Calculated properties

r²SCAN+rVV10 run on NOF (space group Pnma), (110)-oriented surface finished: surface energy = 0.15 J/m2
r2SCAN run on Be₃CoV₃B₂ (space group P6̄2m) finished: volume = 9.2 Å³/atom
r2SCAN run on Ti3W2ReSi12 (space group P6422) finished: bulk modulus = 196 GPa
a fit to the RPA's screening (on r²SCAN's bands) run on SnHgCs₂Te₄ (space group I4̄2m) finished: inverse range of the screening = 1.11 Å⁻¹